Computed values

With r²SCAN, we obtain for the neutral V_S defect in vysotskite (palladium sulfide) (P4_2/m) (S-rich) a ΔEf of 2.76 eV.
With r²SCAN, we obtain for a neutral Ca vacancy in CaCu2O3 (Cmmm) (Ca-rich) a ΔEf of 7.28 eV.
Calculations on a neutral Ga vacancy in CdGaSbS (R3m) (Ga-rich) with r²SCAN+rVV10 yield a ΔEf of 2.55 eV.
Calculations on the neutral V_Fe defect in Nb6Fe7 mu phase (site 3a at 0 0 0, Fe-rich) with r²SCAN yield a ΔEf of 2.36 eV.
With r²SCAN, we obtain for the neutral V_Zn defect in trigonal BaZn3(BO3)2F2 (P-3) (site 2d at 1/3 2/3 0.29, Zn-rich) a ΔEf of 6.18 eV.
With r²SCAN, we obtain for the neutral V_Ni defect in hexagonal La3NiAlS7 (lanthanum nickel aluminum sulfide) (P6_3) (Ni-rich) a ΔEf of 1.86 eV.
Calculations on the neutral V_Sn defect in antifluorite magnesium stannide (Fm-3m) (Sn-rich) with r²SCAN yield a ΔEf of 3.11 eV.
Calculations on the neutral V_Bi defect in cubic Pr-Au-Bi compound Pr3Au3Bi4 (I-43d) (Bi-rich) with r²SCAN+rVV10 (remark: ends as Au on Bi's site beside a vacancy of Au) yield a ΔEf of 1.82 eV.